NaAuTe in No. 194 | HSE06 with spin-orbit coupling | decrease in the HSE06 bandgap on including SOC: 0.00 eV
Lu4TaNb3O16 in P2 | HSE06 with spin-orbit coupling | decrease in the HSE06 bandgap on including SOC: 0.01 eV
CaAuSb in No. 194 | HSE06 with spin-orbit coupling | decrease in the HSE06 bandgap on including SOC: 0.00 eV
BaMgPb in No. 129 | HSE06 with spin-orbit coupling | decrease in the HSE06 bandgap on including SOC: 0.00 eV
cubic strontium disilicide | HSE06 with spin-orbit coupling | decrease in the HSE06 bandgap on including SOC: 0.00 eV